Computed values

* InGaZnO$_4$ in the amorphous state, O atom (bonded to 1 In, 2 Ga and 1 Zn; 2.55 Å from the defect) at an O vacancy holding one H (charge -1; as H on metal; the missing O was bonded to 2 Ga and 1 Zn; nearest metals Ga at 1.6 Å, Zn at 1.6 Å, Ga at 1.9 Å, Zn at 3.6 Å and Ga at 3.8 Å): DFT (r2SCAN) (remark: not checked against measurements; a learned potential made the glass; metals trap two of the electrons, and in HSE06 such forms are almost never as stable as charge +1; includes a lasting rearrangement of the glass; without the cell's charged background, about 0.2 eV higher per unit of positive charge; with the core hole its sign may differ) initial-state chemical shift of the O 1s binding energy from its mean in the defect-free film 0.10 eV, O 1s BE shift (initial state only, same atom, defective minus pristine) -0.23 eV